Simulation summary

r2SCAN predicts that a (010) slab of WSb<sub>2</sub>O<sub>6</sub> (P-1) has a γ<sub>surf</sub> of 0.49 J/m2.
r2SCAN+rVV10 predicts that a (20-21) slab of Sc<sub>4</sub>AsTe<sub>3</sub> (P6<sub>3</sub>/mmc) has a γ<sub>surf</sub> of 0.96 J/m2.
r2SCAN gives a (11-22) slab of AlB2-type BaGa<sub>2</sub> (P6/mmm) a γ<sub>surf</sub> of 0.76 J/m2.
r2SCAN predicts that the (110) surface of BN (F-43m) (another cut) has a γ<sub>surf</sub> of 2.98 J/m2.